First-principles data

* Al2InAs3 (Cmc21), -0.75% uniaxial strain along [001]: MACE-MPA-0 (machine-learned potential) ΔE vs. the undeformed cell 0.511 meV atom⁻¹, uniaxial stress σ (positive in tension) -0.862 GPa
* Ag15P4S16Cl3 (I-43d), +3% biaxial strain in the (110) plane, other dimensions held: PET-OMAD-S (machine-learned potential) ΔE vs. the undeformed cell 13.68 meV atom⁻¹, ⟨σ$_∥$⟩ (tension positive) 3.285 GPa